First-principles data

SrPd9Ge2 (space group I41/amd) by r²SCAN → formation energy -0.5 eV/atom
Na2AgScF6 (space group #146) by r²SCAN → formation energy -3.1 eV/atom
Y12Co6Sn (space group Im-3) by r²SCAN → formation energy -0.2 eV/atom
Nb6PtIn (space group #200) by r²SCAN → formation energy -0.2 eV/atom
Rh5PtIn6 (space group #65) by r²SCAN → formation energy -0.5 eV/atom
PbAlPuO6 (space group #163) by r²SCAN → formation energy -2.3 eV/atom
H2SeBr6 (space group #15) by r2SCAN+rVV10 → formation energy -0.2 eV/atom
Cs2Co3CrF12 (space group R-3m) by r2SCAN+U → formation energy -2.7 eV/atom
cadmium pyrovanadate (Cd2V2O7) (space group #2) by r²SCAN → formation energy -2.2 eV/atom
YCu4Ga (space group #216) by r²SCAN → formation energy -0.3 eV/atom
LiRhF5 (space group #15) by r²SCAN → formation energy -2.1 eV/atom
Cu11Zn (space group #10) by r²SCAN → formation energy 0.0 eV/atom
Ca6Pt5 (space group #71) by r²SCAN → formation energy -0.9 eV/atom
Zn2VO4(OH) (space group #62) by r²SCAN → formation energy -1.9 eV/atom
Cs4CaU3O12 (space group Im-3m) by r²SCAN → formation energy -3.0 eV/atom
K3CdH5 (space group I4/mcm) by r²SCAN → formation energy -0.3 eV/atom
SmNiAs (space group P-6m2) by r²SCAN → formation energy -1.2 eV/atom
Ag2V3SeS6 (space group #38) by r²SCAN → formation energy -0.8 eV/atom
Hf2VRu5B2 (space group #127) by r²SCAN → formation energy -0.7 eV/atom
ScZr2Co3 (space group #164) by r²SCAN → formation energy -0.3 eV/atom
La3AuSnSe7 (space group #173) by r2SCAN+rVV10 → formation energy -1.6 eV/atom
YCoGe (space group Pnma) by r²SCAN → formation energy -0.6 eV/atom
YZrZn (space group #63) by r²SCAN → formation energy -0.2 eV/atom
RbAs2S4 (space group #2) by r2SCAN+rVV10 → formation energy -0.5 eV/atom